r²SCAN run on IrHfLaSrO6 [Pc], V_{O}^{×} center finished: net magnetic moment of the vacancy supercell relative to the pristine supercell = 0.00 μ_B
r²SCAN run on Ba3Sn2O7 [I4/mmm], neutral O vacancy finished: net magnetic moment of the vacancy supercell relative to the pristine supercell = 0.00 μ_B
r²SCAN run on zinc disulfide (ZnS2) [Pa-3], V_{Zn}^{×} center finished: net magnetic moment of the vacancy supercell relative to the pristine supercell = 0.00 μ_B
r²SCAN run on PtNiFe [Pnma], V_{Fe}^{×} center finished: net magnetic moment of the vacancy supercell relative to the pristine supercell = -2.62 μ_B
r²SCAN run on AlIr3FeLi [Amm2], V_{Fe}^{×} center finished: net magnetic moment of the vacancy supercell relative to the pristine supercell = 4.36 μ_B
r²SCAN+U run on Ni2Li2NaO4 [C2/m], V_{O}^{×} center finished: net magnetic moment of the vacancy supercell relative to the pristine supercell = 0.00 μ_B
r²SCAN run on Sc18Hf4Zn41 [P1], neutral Hf vacancy finished: net magnetic moment of the vacancy supercell relative to the pristine supercell = 0.98 μ_B
r²SCAN run on AlInO3 [P6_3/mmc], V_{O}^{×} center finished: net magnetic moment of the vacancy supercell relative to the pristine supercell = 0.00 μ_B